Simulation summary

[HSE06 on r²SCAN+rVV10 geometries] isolated slab with 4 metal-atom layers built from bulk ferroelectric Pca21 ZrO2 in the (101) orientation, c as polar axis, positive polar surface functionalized with OH⁻ and negative one with H⁺, areal density 1 per 37 Å² each (remark: not checked against measurements): surface energy (mean of both faces, relative to the crystal and free H2O at 0 K) = 1.1 J/m^2, E_rel w.r.t. monoclinic P21/c bulk and H2O(g) at 0 K = 714.1 meV per cation, bulk energy of the parent phase with respect to monoclinic P21/c bulk = 62.7 meV per cation, adsorption energy ΔE_ads of H2O on the bare slab, normalized per pair of surface charges added (negative if stabilizing) = -2.277 eV
[HSE06 on r²SCAN+rVV10 geometries] a free-standing (001) film of 6 cation layers cut from monoclinic (P21/c) HfO2, at -1.5% biaxial strain, bare (remark: not checked against measurements): surface energy (mean of both faces, relative to the equally strained crystal) = 1.5 J/m^2, ΔE vs. unstrained bulk m-phase (P21/c) = 432.9 meV per cation, total energy of the uncleaved crystal at matching strain relative to that of undeformed monoclinic bulk (space group P21/c) = 21.8 meV per cation, absolute value of the vacuum-level discontinuity across the film = 0.00 eV
[r²SCAN+rVV10] slab model of the tetragonal Hf0.5Zr0.5O2 (112) surface (P42/nmc, free-standing, 8 cation layers), Miller indices referred to a 3.6 × 3.6 × 5.2 Å cell, alternating Hf and Zr planes, under -1.5% biaxial strain, clean surfaces (remark: not checked against measurements): surface energy (mean of both faces, relative to the equally strained crystal) = 2.0 J/m^2, ΔE vs. unstrained bulk m-phase (P21/c) = 652.0 meV per cation, total energy of the uncleaved crystal at matching strain relative to that of undeformed monoclinic bulk (space group P21/c) = 110.3 meV per cation, absolute value of the vacuum-level discontinuity across the film = 0.06 eV